PBEsol+DMFT run on orthorhombic InVO4 finished: largest persistent d-electron local moment in the paramagnet = 0.069 μB, max. d-shell μ_inst = 1.476 μB
PBEsol+DMFT run on RhNi5Cu6 in P2/m finished: largest persistent d-electron local moment in the paramagnet = 0.337 μB, max. d-shell μ_inst = 1.138 μB, quasi-particle mass in units of the bare band mass = 1.899
PBEsol+DMFT run on CoPt4Ni3Si8 in Pm, neutral Pt vacancy (site 1 of 4), cell size N_atoms = 32 finished: largest persistent d-electron local moment in the paramagnet = 0.107 μB, max. d-shell μ_inst = 1.329 μB
PBEsol+DMFT run on A15 V3Sb in Pm-3n, Ge substituting for Sb, 1 in 8 finished: largest persistent d-electron local moment in the paramagnet = 0.200 μB, max. d-shell μ_inst = 1.912 μB
PBEsol+DMFT run on TiWCo3Al3 in P-4m2, Hf dopant on a W site, substituted fraction x = 1/4 finished: largest persistent d-electron local moment in the paramagnet = 0.479 μB, max. d-shell μ_inst = 1.663 μB
PBEsol+DMFT run on LaNiO2 in P4/mmm, Sc substituting for Ni, 1 in 8 finished: largest persistent d-electron local moment in the paramagnet = 0.902 μB, max. d-shell μ_inst = 1.109 μB
PBEsol+DMFT run on ScNi2P2 in I4/mmm, neutral Ni vacancy, 25-atom cell finished: largest persistent d-electron local moment in the paramagnet = 0.035 μB, max. d-shell μ_inst = 0.960 μB
PBEsol+DMFT run on Mn2VCo6Ge3 in Immm finished: largest persistent d-electron local moment in the paramagnet = 3.450 μB, max. d-shell μ_inst = 3.620 μB
PBEsol+DMFT run on RhCo4 in P-6m2, Ru dopant on a Rh site, 16.7% Ru doping finished: largest persistent d-electron local moment in the paramagnet = 0.835 μB, max. d-shell μ_inst = 1.665 μB
PBEsol+DMFT run on MnFeAl2 in Cmcm finished: largest persistent d-electron local moment in the paramagnet = 2.153 μB, max. d-shell μ_inst = 2.625 μB
PBEsol+DMFT run on NaTl3Cu4Te2O12 in C2/m (remark: not the ground state) finished: largest persistent d-electron local moment in the paramagnet = 0.872 μB, max. d-shell μ_inst = 0.948 μB
PBEsol+DMFT run on LiNbO3-type ZnTiO3 finished: largest persistent d-electron local moment in the paramagnet = 0.000 μB, max. d-shell μ_inst = 1.165 μB
PBEsol+DMFT run on MoSi7C8 in I-4m2 finished: largest persistent d-electron local moment in the paramagnet = 1.346 μB, max. d-shell μ_inst = 2.083 μB
PBEsol+DMFT run on (10-10) La3RhAg2In3 surface in P-62m, 6.5 Å thin film finished: largest persistent d-electron local moment in the paramagnet = 0.042 μB, max. d-shell μ_inst = 1.207 μB, quasi-particle mass in units of the bare band mass = 1.008
PBEsol+DMFT run on Ti4Co7Ge6 in Im-3m, Si substituting for Ge, 1 in 12 finished: largest persistent d-electron local moment in the paramagnet = 0.171 μB, max. d-shell μ_inst = 1.613 μB
PBEsol+DMFT run on V3Al in Pm-3n, As substituting for Al, 25% As finished: largest persistent d-electron local moment in the paramagnet = 0.349 μB, max. d-shell μ_inst = 1.911 μB